DFT results

orthorhombic Rb2TeSe2 (Cmc2_1) / MACE-MPA-0+D3(BJ) (machine-learned potential) (remark: without LO-TO splitting) / highest Γ-point phonon frequency: 189 cm-1
monoclinic Pt3Pd7 (C2/m) / DFT (PBEsol) (remark: without LO-TO splitting) / highest Γ-point phonon frequency: 224 cm-1
NiAu4Ag (P4/mmm) / DFT (PBEsol) (remark: without LO-TO splitting) / highest Γ-point phonon frequency: 220 cm-1
Ba3SnN (P63/mmc) / PET-OMAD-S (machine-learned potential) (remark: without LO-TO splitting) / highest Γ-point phonon frequency: 414 cm-1
trigonal Sc2Hf3N4 (P-3m1) / DFT (PBEsol) (remark: without LO-TO splitting) / highest Γ-point phonon frequency: 581 cm-1
trigonal ordered Cs0.5Na2.5Bi (P3m1) / DFT (PBEsol) (remark: without LO-TO splitting) / highest Γ-point phonon frequency: 193 cm-1
triclinic LaNiCu2 (P-1) / MACE-MPA-0 (machine-learned potential) (remark: doubtful: it relaxed to a cell whose proportions differ from the given one's by over 8%; without LO-TO splitting) / highest Γ-point phonon frequency: 185 cm-1
orthorhombic Sc7Rh2Se2 (Imm2) / DFT (PBEsol) (remark: without LO-TO splitting) / highest Γ-point phonon frequency: 275 cm-1